Calculated properties

compound  space group  case  lab value  theory  calculated band gap [eV]
LuCuOS  R-3m  -  -  optB88-vdW  1.49
CsRhSe2  P-3m1  -  -  HSE06  1.85
NaAlS2  C2/c  -  -  HSE06  4.52
CsK2Sb  Fm-3m  -2% biaxial strain in the (001) plane  unstrained CsK2Sb (Fm-3m): band gap = 1.0 eV  r²SCAN  1.61